rubidium bismuth fluoride (RbBiF₄) (R-3m) was studied in SevenNet-l3i5 (machine-learned potential), where its G_H equals 18.38 GPa, its E_Hill equals 48.16 GPa, its stiffness matrix element C11 equals 73.30 GPa, its stiffness matrix element C12 equals 42.85 GPa, its stiffness matrix element C13 equals 22.83 GPa and its stiffness matrix element C33 equals 62.50 GPa.